Calculations on the etch step (*Si)2(*SiH)SiF + HF(g) → (*Si)(*SiH)SiF2 + *SiH (HF breaking the Si-Si back bond) on Si(100)-(2×1), with one H on each dimer atom (1.18 nm² cell) with transition-state theory on HSE06-D3(BJ)//r2SCAN+rVV10 (remark: r2SCAN+rVV10 missed its lab check on barriers) yield a log10 of the rate of passing over the activation barrier in s⁻¹ per available site, gas reactant at 1 Torr, 25 °C of -19.1, a log10 of the rate of passing over the activation barrier in s⁻¹ per available site, gas reactant at 1 Torr, 250 °C of -9.6, a log10 of the rate of passing over the activation barrier in s⁻¹ per available site, gas reactant at 1 Torr, 600 °C of -4.4, a common logarithm of the elementary-step rate constant in s⁻¹ at 25 °C, referenced to the adsorbed state of -14.5, a common logarithm of the elementary-step rate constant in s⁻¹ at 250 °C, referenced to the adsorbed state of -3.0 and a common logarithm of the elementary-step rate constant in s⁻¹ at 600 °C, referenced to the adsorbed state of 3.2.